| compound | case | theory | remark | overall energy of reaction per atom etched [eV] |
|---|---|---|---|---|
| surface-fluorinated monoclinic HfO$_{2}$(-111) (F coverage: 18.3 atoms/nm²) | reaction Hf* + 4 F* + 2 pyridine(g) → Hf vacancy + HfF4(py)2(g) (py = pyridine) at a top Hf atom (originally bonded to 6 F; already out on the surface, 6.3 Å from its lattice site), 1.31 nm² supercell with the surface rebuilt | ωB97M-V//r2SCAN+rVV10 | not checked against measurements; the surface has many rebuilt forms, and lower ones may exist; the surface is metastable, as it has a lower form | 0.30 |
| amorphous ZrF$_{4}$ | reaction Zr* + 4 F* + 2 SiH4(g) → Zr vacancy + ZrH2F2(g) + 2 SiH3F(g) at a top Zr atom (originally bonded to 6 F), A = 1.39 nm² per surface cell | ωB97M-V//r2SCAN+rVV10 | r2SCAN+rVV10 missed its lab check on which materials etch; one site of one small amorphous model | 5.13 |